Q: What does r²SCAN+rVV10 give for the reaction Ga(C2H5)3(g) → Ga(C2H5)2* + C2H5* (dissociative adsorption; Ga(C2H5)2 goes to the As atom and C2H5 to the Ga atom) at two bonded surface atoms (bare Ga and bare As) on clean GaAs (111)A substrate with the (2×2) surface structure (periodic surface cell, 1.66 nm²) (remark: this method missed its lab check on barriers)?
A: The activation barrier from the adsorbed state is 0.09 eV, the apparent barrier referenced to separated reactants is -0.81 eV, the energy barrier of the reverse step is 0.77 eV and the effective energy barrier (largest climb from any state to any later state on the path) is 0.09 eV.

Task: estimate the HSE06-D3(BJ)//r²SCAN+rVV10 result for the reaction O-Ga(NMe2)2* + H2O → O-Ga(NMe2)(OH)* + HNMe2 (co-reactant's ligand exchange; following O-H* + Ga(NMe2)3 → O-Ga(NMe2)2* + HNMe2; the grafted Ga is bonded to one O and one OH of the surface) on hydroxylated rutile SnO2(110) at terminal and bridging OH coverages of 4.7 and 4.7 per nm² (periodic surface cell, 1.29 nm²) (remark: r2SCAN+rVV10 missed its lab check on barriers; a barrierless path may exist; a structure isn't fully relaxed; charge probably enters the slab's conduction band, so it's sensitive to the k-mesh and method; sensitive to the slab's thickness; the reference surface relaxed to a lower form; the starting surface has a lower form; the surface rearranged as it relaxed).
Answer: activation barrier from the adsorbed state 0.46 eV

Task: estimate the HSE06-D3(BJ)//r²SCAN+rVV10 result for the reaction NH3 → NH2* + H* (dissociative adsorption) on bare InP(110) (1.47 nm² cell) (remark: r2SCAN+rVV10 missed its lab check on barriers).
Answer: activation barrier from the adsorbed state 2.16 eV, apparent barrier referenced to separated reactants 0.89 eV and energy barrier of the reverse step 0.20 eV

Q: What does HSE06-D3(BJ)//r²SCAN+rVV10 give for the etch step (*CH2)SiF(CH3)2 + HCl(g) → *CH3 + SiClF(CH3)2(g) (HCl breaking the last Si-C back bond) on SiO2(101) surface in the α-cristobalite phase with a silanol number of 4.9 OH/nm² (single silanols) (supercell cross-section 1.63 nm²) (remark: r2SCAN+rVV10 missed its lab check on barriers)?
A: The energy barrier from the adsorbed reactants to the transition state is 1.82 eV, the ΔE‡ measured from the separated reactants is 1.41 eV and the transition-state energy relative to the adsorbed products is 2.46 eV.

Task: estimate the RPBE//r²SCAN+rVV10 result for the reaction O-SnMe3* + H2O → O-SnMe2(OH)* + CH4 (co-reactant's ligand exchange; following O-H* + SnMe4 → O-SnMe3* + CH4; the grafted Sn is bonded to one O of the surface) on hydroxylated bixbyite In2O3(111) (3.4 bridging OH nm⁻²) (periodic surface cell, 1.78 nm²) (remark: r2SCAN+rVV10 missed its lab check on barriers; a higher saddle may lie on the way; the barrier may be largely the molecule's release from another site).
Answer: activation barrier from the adsorbed state 1.99 eV, apparent barrier referenced to separated reactants 1.56 eV and barrier for the back reaction of the adsorbed products 2.13 eV

Q: What does rev-vdW-DF2 on r²SCAN+rVV10 geometries give for the reaction Si-Si + NH3 → Si-NH2 + H-Si of one molecule with one Si-Si bond in Si-rich a-SiN:H with 13 at.% H (Si52N56H16 model) (one typical bond, r = 2.34 Å, attacked Si with CN_N = 3 and CN_Si = 1, leaving Si with CN_N = 2 and CN_Si = 2, leaving-atom angles to the bond 98°/118°/121°) (remark: barely checked against measurements; the glass is a bond-switching model; other bonds change too; probably about 0.2 eV too low, to judge by coupled cluster on molecules; includes the molecule's move from another atom, where it may react more easily; leaves out any barrier to the bond's final parting)?
A: The E_act with respect to the molecule's most favorable state next to the bond is 1.31 eV.

Q: What does HSE06-D3(BJ)//r²SCAN+rVV10 with a ωB97M-V cluster correction give for the etch step H(g) → H (on the site's neighbour Ge), with the surface's Si-Ge parted (the first reaction of H• near the Si-Ge back bond of (*Ge)2SiCl2; once the site has reacted with 1 Cl2) on Si0.5Ge0.5(100)-(2×1), with one Cl on each dimer atom (near the site: one Ge that starts bonded to Si at 2.37, Si at 2.39, Si at 2.42 and Ge at 2.47 Å, 1.22 nm² cell) (remark: r2SCAN+rVV10 missed its lab check on barriers; another bond may react more easily; includes the strain of a crowded layer; one random arrangement of the alloy; semilocal DFT tends to lower or remove radicals' barriers; the saddle may be that of another motion)?
A: The energy barrier from the adsorbed reactants to the transition state is 0.12 eV, the ΔE‡ measured from the separated reactants is 0.12 eV, the E_a (reverse) is 1.14 eV and the overall reaction barrier, taken as the greatest climb from any state to one after it is 0.12 eV.

Task: estimate the HSE06-D3(BJ)//r²SCAN+rVV10 result for the ligand transfer F* + HfCl4 → Cl* + HfFCl3, which hands Cl to a top La atom (originally bonded to 9 F) on LaF3(0001) facet (1.33 nm^2 surface supercell) (remark: r2SCAN+rVV10 missed its lab check on barriers; a higher saddle may lie on the way; a lower path may exist).
Answer: intrinsic activation energy (relative to the adsorbed reactant) 0.48 eV, energy of the TS referenced to the separated reactants -1.63 eV, E_TS − E_products(ads) 0.64 eV and overall barrier including desorption (largest rise from any state to a later one) 1.85 eV

Q: What does RPBE//r²SCAN+rVV10 give for the etch step (*Ge)(*GeH)2GeH → the surface without it + GeH2(g) (GeH2 leaving, with its neighbour's H) on H-covered Ge(110) with one adatom bound to each topmost Ge (supercell cross-section 1.36 nm²) (remark: r2SCAN+rVV10 missed its lab check on barriers; for the first to leave a perfect terrace; the products lie above the transition state; the saddle covers only part of the step)?
A: The energy barrier is 2.31 eV and the overall energy barrier (largest increase from any state to a subsequent one, including desorption) is 3.23 eV.

Q: What does ωB97M-V//r²SCAN+rVV10 give for the reaction PH3(g) → PH2* + H* (dissociative adsorption; PH2 goes to the Ga atom and H to the N atom) at two top atoms that face each other across a trough (bare Ga and bare N) on clean GaN(10-10) surface (periodic surface cell, 1.32 nm²) (remark: r2SCAN+rVV10 missed its lab check on barriers)?
A: The activation barrier from the adsorbed state is 0.38 eV, the apparent barrier referenced to separated reactants is -0.61 eV and the energy barrier of the reverse step is 1.28 eV.

Task: estimate the HSE06-D3(BJ)//r²SCAN+rVV10 result for the etch step *Al + *OH + HI(g) → *Al-I + H2O(g) (HI turning OH into H2O) on a-Al2O3 with 7.2 OH/nm² (1.11 nm^2 surface supercell) (remark: not checked against measurements; a higher saddle may lie on the way; a lower path may exist; one patch of a glass that a learned potential made; other bonds change too; the saddle covers only a later part of the step; the surface is metastable, as it has a lower form).
Answer: activation barrier relative to the initial state 0.02 eV and energy of the TS referenced to the separated reactants -0.84 eV

Q: What does r²SCAN+rVV10 give for the ligand transfer F* + SOCl2 → Cl* + SOFCl, which hands Cl to a top Zr atom (originally bonded to 6 F) on β-ZrF4(-111) surface (1.80 nm^2 surface supercell) (remark: this method missed its lab check on barriers; the barrier may be largely the molecule's release from another site)?
A: The intrinsic activation energy (relative to the adsorbed reactant) is 1.42 eV, the energy of the TS referenced to the separated reactants is 0.70 eV and the E_TS − E_products(ads) is 0.01 eV.